Calculated properties

Compound & Case & Method & Remark & net areal density of Rh atoms added per cycle at 100 °C [atoms/nm²] \\
\hline
thermal ALD Rh on Rh(100), pulse sequence Rh(C5H5)(CO)2 → H2 & doses: 10 Pa for 2 s then 100 Pa for 10 s, with 5 s purges & a mean-field microkinetic model on rev-vdW-DF2 (worse than guessing on published processes) & this model missed its lab check; the precursor already loosens a ligand as it lands; the model has no sink for the precursor's carbon, so any that stays limits growth; self-limited growth; not yet steady & 0.26 \\